Within r2SCAN meta-GGA, Al2Au2Ce (#129) is found to have an ω<sub>p</sub> of 3.70 eV, an rms band velocity at the Fermi level of 4.41 ×10⁵ m/s, a resistivity–mean free path product (ρλ) of 17.4 ×10⁻¹⁶ Ω m², a min. plasma freq. of 2.86 eV, a largest principal plasma frequency of 4.06 eV and a resistivity × MFP along the best axis of 15.1 ×10⁻¹⁶ Ω m².
NaCO2Br (#12) was studied in r2SCAN meta-GGA, where its electron effective mass for density of states calculations equals 0.51 m0, its conduction-band effective DOS at room temperature equals 9.2e+18 per cm³, its energy separation to the next conduction band equals 1.02 eV, its valence-band hole effective mass equals 1.8 m0, its density-of-states mass m<sub>d</sub>* for holes equals 12 m0 and its valence-band effective DOS at room temperature equals 1.1e+21 per cm³.
Within r2SCAN meta-GGA, LaY<sub>3</sub>Mg<sub>4</sub> (P4/mmm) is found to have an E<sub>f</sub> of -0.1 eV/atom.
Fe<sub>15</sub>Rh (Pm-3m) was studied in r2SCAN meta-GGA, where its elastic constant C<sub>11</sub> equals 228 GPa, its elastic constant C<sub>12</sub> equals 161 GPa and its elastic constant C<sub>44</sub> equals 87.2 GPa.